Calculated properties

formula; space group; system; theory; remark; result
reactant-complex minimum on the gas-phase potential energy surface for Si(OCH3)3(CH2CH2CH3) + Si(CH3)(OSiH3)3 → Si(CH3)(OCH3)2(CH2CH2CH3) + Si(OCH3)(OSiH3)3; -; "singlet; second reactant: a molecular model of a methyl; surface modeled: a low-k organosilicate"; PBE0-D3(BJ)//ωB97X-D3(BJ); not checked against measurements; enthalpy relative to the separated reactants at 298 K -29.2 kJ/mol
CH3I adsorbate on Ir(111); -; -; RPBE//rev-vdW-DF2; the same calculation in rev-vdW-DF2 missed its lab check; "adsorbate binding energy (negative = attractive) -0.27 eV; formation energy E_f with respect to gaseous CH4, HI and H2 0.47 eV"
uncovered W(110) vs. NH2/NH-terminated amorphous Si3N4 (4.3 and 4.3 per nm² respectively); -; "initial uptake of bis(cyclopentadienyl)dihydridomolybdenum after the inhibitor (dimethylamino)trimethylsilane (100 Pa; a layer with a one-molecule gap in each cell wherever it stays), under 10 Pa of precursor"; transition-state theory on optB88-vdW//r2SCAN+rVV10 (no better than guessing on published processes); "r2SCAN+rVV10 missed its lab check on sticking probabilities; first steps on ideal surfaces, not a film's selectivity; one patch of a glass that a learned potential made; the slab has a lower form; this approach missed its lab check on selectivity; uptake on W(110) may be too high"; "orders of magnitude by which uptake on W(110) is faster than on Si3N4 at 150 °C 18.5; orders of magnitude by which uptake on W(110) is faster than on Si3N4 at 250 °C 16.1; orders of magnitude by which uptake on W(110) is faster than on Si3N4 at 350 °C 14.3"
slab model of the tetragonal ZrO2 (101) surface (P42/nmc, free-standing, 2 cation layers); -; indices referred to a 3.6 × 3.6 × 5.2 Å cell, in-plane lattice parameters optimized, as-cut areas used, clean surfaces; r2SCAN+rVV10; "not checked against measurements; the film left that phase as it relaxed, and what it became depends on the search"; "surface excess energy per unit area relative to the parent crystal, averaged over both sides 1.048 J/m2; energy above the bulk monoclinic (P21/c) polymorph 804.3 meV per cation; magnitude of the vacuum-level offset between the two faces 0.00 eV"
iPrOH adsorbed on amorphous Al2O3 with 7.2 F per nm²; -; intact molecule, surface coverage 0.90 nm^-2; r2SCAN+rVV10; "one small patch, and a learned potential made the glass; the surface is metastable, as it has a lower form"; "Q_Bader(adsorbate), net 0.04 e; vacuum level shift upon adsorption -1.16 eV"
amorphous SiO2 with 4.1 OH/nm²; -; "reaction Mo(CO)6 → Mo(CO)5* + CO at a full inhibitor layer of 1,2,4-triazole (bound by triazole + OH* → C2H2N3* + H2O; 3.4 per nm²), 1.45 nm² supercell, gas pressure 10 Pa"; transition-state theory on optB88-vdW//r2SCAN+rVV10; "not checked against measurements; one patch of a glass that a learned potential made; the slab has a lower form; with estimated vibrations"; log10 of the forward rate constant from the adsorbed state (s⁻¹) at 250 °C -4.2
isolated neutral Cl–Ag atom pair; -; lowest-energy state found, zero impact parameter, as a function of c.m. collision energy; scalar-relativistic PBE0; not checked against measurements; "r_min at 1 eV 1.732 Å; r_min at 3 eV 1.658 Å; r_min at 10 eV 1.499 Å; r_min at 30 eV 1.286 Å; r_min at 100 eV 1.021 Å; r_min at 300 eV 0.799 Å"
a-In-Ga-Zn-O (In:Ga:Zn = 2:1:3) containing an H_i defect; -; independent structural model 2 with 162 atoms; HSE06 + transition-state theory with r2SCAN prefactors; "a learned potential made the glass; the activation energy is too high, to judge by measurements"; "effective activation energy of defect diffusion, charge state +1, 100 to 400 °C 1.14 eV; log10 of the Arrhenius prefactor of the diffusivity in cm²/s for charge +1 between 100 and 400 °C -1.2"
diamond cubic Si; Fd-3m, cubic; Ni_i-Al_Si, charge 0, spin 1/2, about Cs symmetry, nucleus: Si with 4 Si at 2.34 to 2.36 Å, 4.51 Å from the atom with the most spin, mean of 2 alike; PBEsol on HSE06 geometries; -; integrated spin magnetization in the atom's Voronoi volume 0.019 electrons
w-AlN:B with B at 4.17% of cation sites; -; (0001) film, equibiaxial strain +2%, one SQS realization, cell contents Al46B2N48; LDA; not checked against measurements; "basal-plane static dielectric constant at fixed strain 8.65; static dielectric constant parallel to c at constant strain, ε_∥^S 10.11"
SiCl2I adsorbed on the Si-terminated CoSi2(111) surface; -; -; rev-vdW-DF2; -; "adsorbate net charge from Bader charge analysis -0.19 e; Δφ on adsorption at 1.12 nm² per adsorbate 0.42 eV; top harmonic vibrational frequency of the adsorbed species 474 1/cm"
monoclinic ZrHfO4; Pc, monoclinic; point defect F_O, polar orthorhombic, layer-by-layer Hf/Zr ordering on (001), defect charge +1, O site (nearest neighbors: 2 Hf at 2.04–2.13 Å, 1 Zr at 2.17 Å); r2SCAN; -; "q_Bader(O) for one atom 3.7 Å from the defect center -1.33 e; q_Bader(O) for one atom 4.2 Å from the defect center -1.33 e; ⟨q_Bader⟩ over 2 O atoms at 4.3 Å from the defect centre -1.33 e"
diamond (C); -; point defect Ni_C, total magnetization (μB): 0 for q = +2, 1 for q = +1; HSE06; -; "ΔQ (+2/+1) 1.03 amu^½ Å; max. atomic displacement, +2/+1 0.11 Å"
gas-phase dipolar dissociation e⁻ + Ir(CO)(NH3) → Ir(CO)⁻ + NH3⁺ + e⁻; -; -; r2SCAN-D4//ωB97X-D3(BJ); "not checked against measurements; includes a large, rough spin-orbit shift"; thermochemical reaction threshold ΔE(0 K) 10.46 eV
amorphous In-Ga-Zn oxide (In:Ga:Zn = 1:3:6); -; O atom (bonded to 1 Ga and 3 Zn at 1.90 to 2.22 Å), defect-free, quenched sample 4; LAK on r2SCAN geometries; "such values missed their lab check; a learned potential made the glass"; ¹⁷O C_Q -2.53 MHz
a single Ru adatom on Mo(110) with Ti in a quarter of its top layer; -; -; transition-state theory on PBEsol with r2SCAN+rVV10's prefactor; "not checked against measurements; the added element's arrangement is assumed"; "jump rate per path along the easiest diffusion direction at 25 °C 0.012 s⁻¹; jump rate per path along the easiest diffusion direction at 100 °C 8.5 s⁻¹; jump rate per path along the easiest diffusion direction at 250 °C 15000 s⁻¹; jump rate per path along the easiest diffusion direction at 400 °C 990000 s⁻¹"
gaseous MoHF; -; name: fluorohydridomolybdenum; PBE0-D3(BJ)//ωB97X-D3(BJ); not checked against measurements; "first vertical ionization energy 8.67 eV; first adiabatic ionization energy 8.57 eV; VEA 0.56 eV; adiabatic electron affinity EA_ad 1.26 eV; VDE (anion) 2.24 eV"
monoclinic Ga2O3; -; point defect Ga_i, charge +2, spin 1/2, about Cs symmetry, nucleus: O with 3 Ga at 1.80 to 1.92 Å, 5.07 Å from the atom with the most spin, mean of 2 alike; PBEsol on HSE06 geometries; this charge is never the stable one; "isotropic ¹⁷O HFCC -7.66 MHz; oxygen-17 anisotropic hyperfine constant b, defined by A∥ = a + 2b -0.46 MHz; oxygen-17 quadrupole coupling constant (QCC) 6.67 MHz; integrated spin magnetization in the atom's Voronoi volume 0.004 electrons"
the reaction SiHOH* → OH* + SiH* on Si-terminated tetragonal WSi2(112); -; -; rev-vdW-DF2; -; "breaking O-Si bond distance at the TS 1.77 Å; abs(ν_imag) at the TS, rigid slab 126 1/cm; net QTAIM charge on the adsorbate in the transition state -0.14 e; zero-point energy contribution to the forward activation barrier -0.02 eV"
Al3Sc; Pm-3m; free-standing 2.36 nm thick (111) film, 10 atomic layers, 300 K, current along [1-21]; r2SCAN; not checked against measurements; "conductance per unit width in the ballistic limit 11.9 G₀/nm; specific ballistic conductance G_b/A 0.390 ×10¹⁵ S/m²; ballistic conductance per unit area relative to bulk 0.694; fraction of bulk conductivity at the same constant scattering time 0.427"
Mo/TaN/Mo trilayer of bcc Mo(110) and Ta-terminated rock-salt TaN(111), 15 atomic planes thick; -; bottom-to-top order, 6:5:6 commensurate interface supercell (surface cells per layer), max. strain 0.9%, layer-to-layer twist of close-packed rows 19°, then 19°; r2SCAN; "an idealized interface; a layer is distorted or partly rebuilt"; "interlayer separation, lower molybdenum to TaN 2.39 Å; shortest interfacial Mo-N distance, bottom Mo to TaN 3.74 Å; shortest interfacial Mo-Ta distance, bottom Mo to TaN 2.63 Å"
isolated neutral H–Ca atom pair; -; interaction energy as a fraction of the bare internuclear repulsion, lowest state identified; scalar-relativistic r2SCAN; not checked against measurements; "screening function φ(1.2 Å) 0.00975; screening function φ(1.3 Å) 0.00378; screening function φ(1.4 Å) -0.00124; screening function φ(1.5 Å) -0.00537"
clean Ru(0001) surface; -; "reaction [C4H8S]H* + RuO4 → [C4H8S]ORuO2(OH)* at a full inhibitor layer of butanethiol (bound by BuSH → C4H9S* + ½ H2; 5.7 per nm²), 1.57 nm² supercell, gas pressure 10 Pa"; transition-state theory on rev-vdW-DF2//r2SCAN+rVV10; "not checked against measurements; each molecule is taken to wait as the bound ion; the adsorbed precursor is ionized, so this holds only at about one per cell; with estimated vibrations"; "base-10 logarithm of the per-site net rate in s⁻¹ at 150 °C, assuming no competing reactions -4.4; base-10 logarithm of the per-site net rate in s⁻¹ at 250 °C, assuming no competing reactions -3.5; base-10 logarithm of the per-site net rate in s⁻¹ at 350 °C, assuming no competing reactions -2.9"
monoclinic HfO2(001)/amorphous SiO2 stack; -; mean line of the regular O atoms inside the monoclinic HfO2 in a stack; PBEsol on HSE06 geometries; one small model of the interface; 1σ site-to-site variation in initial-state ΔBE(O 1s) 0.21 eV
a free-standing (001) film of 6 cation layers cut from polar orthorhombic (Pca21) HfO2; -; polar axis c, 1×2 cell, with 2 × (OH⁻ added on the positive face and H⁺ added on the negative face), doped with 1 La for Hf and 1 F for O per 52 Å² cell, dopants in the outermost cation layer at the polarization's negative face; r2SCAN+rVV10; this method missed its lab check; segregation energy, E(La at site) − E(La at slab centre) -2.103 eV per La
gaseous IrCl(OH); -; name: chloro(hydroxo)iridium; B2GP-PLYP-D3(BJ)//ωB97X-D3(BJ); "not checked against measurements; not a one-electron transition, so may not be a spectrum's first strong band"; first vertical ionization energy 9.60 eV
anatase TiO2 with 2 Y for Ti and 1 Mo for Ti in 8 formula units; -; lowest arrangement found, stress-free, space group P1, the ideal anatase cell's axes a ≤ b; PBEsol on r2SCAN+rVV10 geometries; "not checked against measurements; the anatase cell is partly reconstructed"; "⟨Z*_aa⟩ of Mo 4.59 e; average Born effective charge of Mo along the b axis 6.82 e; mean cc component of the Born effective charge tensor of Mo 5.40 e; ⟨Z*_aa⟩ of O -2.71 e; average Born effective charge of O along the b axis -2.89 e; mean cc component of the Born effective charge tensor of O -2.37 e"
Pca21-phase HfO2 doped with 6.25% Y and 3.12% Si (cation-site basis) and containing 1.56% compensating O vacancies (O-site basis); -; 0 GPa, Hf29Y2SiO63 quasirandom supercell, single configuration, single domain, 1-axis on the long axis, 3-axis on the polarization vector as defined from cubic fluorite; HSE06; not checked against measurements; "e33 -0.88 C/m2; e31 -1.22 C/m2; e32 -1.00 C/m2; e15 -0.11 C/m2; e24 0.55 C/m2"
cubic Cu; Fm-3m, cubic; isolated 0.88 nm thick (110) slab, decomposed using atomic-sphere projections, conduction along [1-10] at 300 K, film of 7 atomic planes; r2SCAN; -; proportion of the total ballistic conductance G_bal in atomic plane 7, counting from the top 14.2 %
perovskite CaTiO3; -; (001) film at +2% biaxial strain, space group Pmn21, pseudocubic axes a ≤ b, single domain at 0 K and fixed strain; LDA; "the same calculation in r2SCAN+rVV10 missed its lab check; the cell is polar, so this may be a frozen ferroelectric's response; r2SCAN+rVV10 overestimates undoped CaTiO3's permittivity"; "large-signal ε_r (E ⊥ film plane, ±1 MV/cm) 71.4; change in out-of-plane polarization from 0 to 1 MV/cm 6.23 μC/cm2; energy-storage density W at 1 MV/cm normal to the film 3.07 J/cm³"
cubic BAs; F-43m; Si on As's site, charge -1, no free-carrier scattering; r2SCAN + T-matrix and Boltzmann transport; this method missed its lab check on dopants that give free carriers; "lattice thermal conductivity at 300 K for a defect concentration of 1 × 10¹⁷ cm⁻³ 1440 W m-1 K-1; lattice thermal conductivity (LTC) with 1 × 10^18 defects/cm^3 at T = 300 K 1310 W m-1 K-1; phonon thermal conductivity at 300 K and a defect density of 1 × 10¹⁹ cm⁻³ 780 W m-1 K-1; κ_latt(300 K) at a defect concentration of 1×10²⁰ cm⁻³ 259 W m-1 K-1; phononic thermal conductivity at 300 K with 1 × 10²¹ defects per cubic centimetre 94.1 W m-1 K-1"
amorphous 3:1:2 indium-gallium-zinc oxide; -; "O atom (neighbours In at 2.06 Å (which has 4 O), In at 2.07 Å (5 O), In at 2.17 Å (5 O); 2.08 Å from the defect) at an O vacancy (charge +2; the missing O was bonded to 2 In and 1 Ga; nearest metals In at 2.3 Å, In at 2.4 Å, Ga at 2.6 Å, Zn at 3.4 Å and Ga at 3.5 Å), broadened by 1 eV, energy scale aligned to the experimental peak of ZnO"; LAK with a full core hole on r2SCAN geometries; "not checked against measurements; a learned potential made the glass"; "O K-edge absorption intensity at the top of peak 1 of 2 (as a cross section) 0.84 Mb; O K-edge XANES peak height (absolute cross section, 2nd of 2 peaks) 0.65 Mb"